Q: What does DFT (r2SCAN) give for GaHf₂Zn₃ (No. 25)?
A: The shortest Zn–Zn bond length is 2.44 Å, the minimum zinc–gallium bond distance d_min is 2.48 Å and the minimum hafnium–zinc bond distance d_min is 2.90 Å.

Task: estimate the DFT (r2SCAN) result for CaPtP (I41md).
Answer: minimum platinum–phosphorus bond distance d_min 2.33 Å and minimum calcium–platinum bond distance d_min 3.08 Å

Task: estimate the r2SCAN+rVV10 result for Ca₂Cl₉Rb₃Sn (No. 164).
Answer: minimum calcium–chlorine bond distance d_min 2.67 Å, minimum tin–chlorine bond distance d_min 2.76 Å and minimum rubidium–chlorine bond distance d_min 3.81 Å

Q: What does DFT (r2SCAN) give for Sc3Pd2CuAl3 (P-62m)?
A: The minimum copper–aluminum bond distance d_min is 2.50 Å, the minimum palladium–aluminum bond distance d_min is 2.74 Å and the minimum scandium–palladium bond distance d_min is 2.78 Å.

Task: estimate the DFT (r2SCAN) result for Th2Ni17-type Ni₁₇Y₂.
Answer: shortest Ni–Ni bond length 2.32 Å and minimum yttrium–nickel bond distance d_min 2.80 Å

Q: What does DFT (r2SCAN) give for CrGaMn (No. 107)?
A: The minimum chromium–manganese bond distance d_min is 2.62 Å and the minimum manganese–gallium bond distance d_min is 2.66 Å.

Q: What does r2SCAN+U give for La₂NaNpO₆ (No. 14)?
A: The minimum neptunium–oxygen bond distance d_min is 2.07 Å, the minimum sodium–oxygen bond distance d_min is 2.31 Å and the minimum lanthanum–oxygen bond distance d_min is 2.36 Å.

Task: estimate the r2SCAN+U+rVV10 result for MnPaI6 (C2/m).
Answer: minimum manganese–iodine bond distance d_min 2.90 Å and minimum protactinium–iodine bond distance d_min 2.99 Å

Q: What does DFT (r2SCAN) give for IO₈RbSe₂ (No. 12)?
A: The minimum selenium–oxygen bond distance d_min is 1.61 Å, the minimum iodine–oxygen bond distance d_min is 2.14 Å and the minimum rubidium–oxygen bond distance d_min is 2.87 Å.

Q: What does DFT (r2SCAN) give for Pd₂PtSc (No. 123)?
A: The minimum palladium–platinum bond distance d_min is 2.81 Å and the minimum scandium–palladium bond distance d_min is 2.81 Å.

Q: What does DFT (r2SCAN) give for AuMn₂Pd₆ (No. 69)?
A: The minimum manganese–palladium bond distance d_min is 2.71 Å and the minimum palladium–gold bond distance d_min is 2.75 Å.

Task: estimate the DFT (r2SCAN) result for CePtIn4 (Cmcm).
Answer: minimum platinum–indium bond distance d_min 2.66 Å, shortest In–In bond length 2.99 Å and minimum cerium–indium bond distance d_min 3.19 Å

Q: What does DFT (r2SCAN) give for NiPt₅ (No. 189)?
A: The minimum nickel–platinum bond distance d_min is 2.72 Å and the shortest Pt–Pt bond length is 2.72 Å.

Q: What does DFT (r2SCAN) give for Ga₄MgYb (No. 187)?
A: The shortest Ga–Ga bond length is 2.59 Å, the minimum magnesium–gallium bond distance d_min is 2.86 Å and the minimum ytterbium–gallium bond distance d_min is 2.91 Å.

Q: What does r2SCAN+rVV10 give for K2PrErSe4 (P2/m)?
A: The minimum erbium–selenium bond distance d_min is 2.86 Å, the minimum praseodymium–selenium bond distance d_min is 2.97 Å and the minimum potassium–selenium bond distance d_min is 3.24 Å.

Task: estimate the DFT (r2SCAN) result for HfMg₅Sc₄ (No. 123).
Answer: minimum magnesium–hafnium bond distance d_min 3.04 Å and minimum scandium–magnesium bond distance d_min 3.07 Å

Q: What does r2SCAN+U+rVV10 give for Cl₆MnSr (No. 15)?
A: The minimum manganese–chlorine bond distance d_min is 2.27 Å and the minimum strontium–chlorine bond distance d_min is 2.97 Å.

Q: What does DFT (r2SCAN) give for IrSe₂ (No. 62)?
A: The minimum iridium–selenium bond distance d_min is 2.42 Å.

Q: What does DFT (r2SCAN) give for NSY₂ (No. 194)?
A: The minimum yttrium–nitrogen bond distance d_min is 2.46 Å and the minimum yttrium–sulfur bond distance d_min is 2.80 Å.

Task: estimate the DFT (r2SCAN) result for Ca₂F₈KTl (No. 47).
Answer: minimum thallium–fluorine bond distance d_min 2.21 Å, minimum calcium–fluorine bond distance d_min 2.25 Å and minimum potassium–fluorine bond distance d_min 2.53 Å

Task: estimate the DFT (r2SCAN) result for Zr3IrGa3 (Cmcm).
Answer: shortest Ga–Ga bond length 2.46 Å, minimum iridium–gallium bond distance d_min 2.50 Å and minimum zirconium–gallium bond distance d_min 2.74 Å

Q: What does r2SCAN+rVV10 give for BaBi₂In₂ (No. 194)?
A: The shortest In–In bond length is 2.80 Å, the minimum indium–bismuth bond distance d_min is 2.98 Å and the minimum barium–bismuth bond distance d_min is 3.53 Å.

Q: What does r2SCAN+rVV10 give for PuRb₂ScSe₄ (No. 10)?
A: The minimum scandium–selenium bond distance d_min is 2.75 Å, the minimum plutonium–selenium bond distance d_min is 2.91 Å and the minimum rubidium–selenium bond distance d_min is 3.34 Å.

Task: estimate the DFT (r2SCAN) result for Al₂MnPd₃ (No. 123).
Answer: minimum palladium–aluminum bond distance d_min 2.59 Å and minimum manganese–palladium bond distance d_min 2.76 Å

Q: What does r2SCAN+U give for Rb2TlNiF6 (R-3)?
A: The minimum nickel–fluorine bond distance d_min is 1.94 Å, the minimum thallium–fluorine bond distance d_min is 2.19 Å and the minimum rubidium–fluorine bond distance d_min is 2.84 Å.

Task: estimate the DFT (r2SCAN) result for GeS (No. 70).
Answer: minimum germanium–sulfur bond distance d_min 2.44 Å

Task: estimate the DFT (r2SCAN) result for CuGe (No. 194).
Answer: shortest Cu–Cu bond length 2.44 Å and minimum copper–germanium bond distance d_min 2.51 Å

Task: estimate the DFT (r2SCAN) result for Ba₂Ge₃PdZn₄ (No. 115).
Answer: minimum palladium–zinc bond distance d_min 2.58 Å, minimum zinc–germanium bond distance d_min 2.58 Å and minimum barium–germanium bond distance d_min 3.43 Å

Task: estimate the DFT (r2SCAN) result for Cd₂F₅Na (No. 63).
Answer: minimum cadmium–fluorine bond distance d_min 2.17 Å and minimum sodium–fluorine bond distance d_min 2.20 Å

Q: What does r2SCAN+rVV10 give for C₃₄H₁₈O₂ (No. 5)?
A: The minimum carbon–hydrogen bond distance d_min is 1.08 Å, the minimum carbon–oxygen bond distance d_min is 1.22 Å and the shortest C–C bond length is 1.37 Å.

Q: What does r2SCAN+U give for Cr₂MgO₆ (No. 12)?
A: The minimum chromium–oxygen bond distance d_min is 1.60 Å and the minimum magnesium–oxygen bond distance d_min is 2.07 Å.

Task: estimate the DFT (r2SCAN) result for Ir₅La₂Si₄ (No. 69).
Answer: minimum iridium–silicon bond distance d_min 2.38 Å and minimum lanthanum–silicon bond distance d_min 3.24 Å